Computed values

- Ca2HgZn2 [I4/mmm]: r2SCAN share of sunlight that a flat surface absorbs 20 %, plasmonic quality −ε1/ε2 at 532 nm 2.48, reflectance at 532 nm 78 %, transmittance of daylight through a film 10 nm thick 44 %, contrast of the reflectance between polarisations at 532 nm 32 points
- Y₄Ni₂Zn₃ [P2/m, No. 10]: r2SCAN share of sunlight that a flat surface absorbs 40 %, plasmonic quality −ε1/ε2 at 633 nm 0.20, reflectance at 633 nm 54 %, transmittance of daylight through a film 10 nm thick 30 %, contrast of the reflectance between polarisations at 633 nm 3 points, mean ε2 of the transitions between bands from 800 to 2500 nm 38.1